[r2SCAN] La4Ni2CdSn in Pmc21: net magnetic moment = 0.0 μB per atom
[VASP (PBE)] dilute Sb in Ag (520 °C, −1.5 GPa) (remark: positive pressure is hydrostatic tension): solute-vacancy binding energy = 0.289 eV, exchange barrier = 0.476 eV, solute's relaxation volume = 7.69 Å³, log10 of the solute's D in cm²/s = -10.65
[r²SCAN+rVV10] PtB (platinum boride) in P63/mmc, (10-11)-oriented surface: surface energy = 0.7 J/m²
[r²SCAN+rVV10] Hf2Bi in I4/mmm, (001) surface: work function = 4.4 eV